Computed values

Pb_Sn in wurtzite-stannite CZTS (1 in 4) was studied in hybrid DFT (HSE06) (remark: doubtful: it includes the strain energy of another functional's geometry), where its substitutional energy equals 1.16 eV.
Within SCAN, Ta_Y in delafossite YCuO2 in R-3m (1 in 7) (remark: doubtful: it includes the strain energy of another functional's geometry) is found to have a substitutional energy of 5.46 eV.
Hf substituting for Ni in L12 PtNi3 in Pm-3m (1 in 24) was studied in PET-OMat-S (machine-learned potential), where its substitutional energy equals -2.05 eV.
Sb_Si (next to 1 Ge and 3 Si) in Si2GeSn in P2/m (1 in 16) was studied in WC (remark: doubtful: it includes the strain energy of another functional's geometry), where its substitutional energy equals 0.33 eV.
C_N (site 5 of 7) in InGa2Al4N7 in R3m (1 in 21) was studied in DFT (PBEsol), where its substitutional energy equals 3.59 eV.
Bi_Mg in magnesium tetraboride in Pnma (1 in 8) was studied in TM (remark: doubtful: it includes the strain energy of another functional's geometry), where its substitutional energy equals 4.17 eV.
Ir_Si in chalcopyrite magnesium silicon phosphide (1 in 10) was studied in GAM, where its substitutional energy equals 1.74 eV.
Ni_Cu in Y2Rh3Cu in R-3m (1 in 4) was studied in hybrid DFT (HSE06), where its substitutional energy equals -0.11 eV.